First-principles data

| formula | system | method | ΔE_mix vs. isostructural 2D Bi2Sb4Te9 and 2D Bi2Sb4Se9 [meV/atom] |
|---|---|---|---|
| Bi2Sb4Te6Se3 | two-dimensional structure | PET-OMAD-S (machine-learned potential) | 8.370 |